Computed values

We ran DFT (PBEsol) on diffusion of the pair of substitutional Cl and a vacancy on N sites along the (10-12) twin boundary in WC-type TaN (remark: not checked against measurements; not relaxed in its magnetic state) and found that its migration barrier in the easiest direction minus the bulk's is -0.28 eV and its migration barrier in the easiest direction minus the bulk's, plus the segregation energy is -4.63 eV.

We ran r2SCAN meta-GGA on diffusion of the Al self-interstitial along the coincidence interface of RuAl(110) with O-terminated α-quartz SiO2(0001) (matched at 10:6 surface cells, rotated by 0°, SiO2 strained by 1.1% and -1%) (remark: this method missed its lab check; an idealized interface; the host has moments that may be an artifact; not relaxed in its magnetic state; the defect's lowest form includes an antisite, and might come apart; a path might leave an antisite behind; the interface was relaxed in a higher electronic state) and found that its migration barrier in the easiest direction minus the bulk's is 1.32 eV and its migration barrier in the easiest direction minus the bulk's, plus the segregation energy is -4.06 eV.

We ran r2SCAN meta-GGA on diffusion of the pair of substitutional Cl and a vacancy on Ru sites along the Σ5 (310)[001] symmetric tilt grain boundary in CsCl-type RuAl (remark: not checked against measurements; a path might leave an antisite behind) and found that its migration barrier in the easiest direction minus the bulk's is -0.65 eV and its migration barrier in the easiest direction minus the bulk's, plus the segregation energy is -3.11 eV.